DFT results

At the TASK level, monoclinic K₃SiTe₃ in C2/m shows a theoretical widest band gap in the vicinity of the Fermi level of 3.125 eV and a theoretical electronic gap between occupied and empty levels of 3.125 eV.
Experiment gives MgCN2 (R-3m) a formation enthalpy of -61 kcal/mol, or -0.661 eV/atom (298 K). At the r2SCAN meta-GGA level, rhombohedral magnesium carbodiimide in R3̄m shows an enthalpy of formation of -0.78 eV atom⁻¹.
At the HSE06 hybrid DFT level, neutral interstitial O (Oᵢ) in trigonal CsMnO₆At in P312 (27-atom supercell) shows a theoretical electronic gap between occupied and empty levels of 2.077 eV, a total magnetization of the cell of 11 μ_B and a maximum site-projected spin moment of 2.914 μ_B.
According to r2SCAN meta-GGA, neutral antisite Hf on the Sc sublattice (Hf_Sc) in hexagonal Sc₂HfB₆ in P6/mmm (27-atom supercell, referenced to the pure elements) has a defect formation energy of -0.53 eV.
At the r2SCAN meta-GGA level, orthorhombic TiMoGe₄(1 1 0) in F222 (8.5 Å thick) (remark: doubtful: the gap is so narrow that the bands may be crossed or inverted) shows a theoretical direct band gap of 0.150 eV.
According to GGA-PBEsol, tetragonal uranium diarsenide(1 0 0) in P4/nmm (5.9 Å thick) has a surface energy σ of 1.51 J/m².
At the PET-OMAD-S (machine-learned potential) level, orthorhombic Ca₂Zn₃ in Immm shows a cell volume per atom of 21.7 A^3/atom.
At the vdW-DF3-opt1 level, La2AsSe in P4/mmm shows a DOS within ~0.4 eV of EF of 0.371 states/eV per atom.
According to r2SCAN meta-GGA, trigonal Mg₃Ag₂Ga₄Al₂ in P3̄m1 has a theoretical VBM–CBM gap of 0.00 eV.
According to MACE-MPA-0 (machine-learned potential), rhombohedral KTlI₂ in R3̄m has an enthalpy of formation of -1.21 eV atom⁻¹.
At the r²SCAN+D3(BJ)-ATM level, a neutral S-on-In antisite (next to 1 Ga and 3 Se) in a sheet of In3GaSe3S (32-atom cell, from the pure elements) (remark: doubtful: it includes the strain energy of another functional's geometry) shows a defect formation energy of 2.53 eV.
At the PET-OMAD-S (machine-learned potential) level, the neutral As vacancy (V_As) (site 1 of 2) in orthorhombic cadmium diarsenide in Pna2₁ (24-atom cell, Cd-rich growth conditions) shows a defect formation energy of 1.41 eV.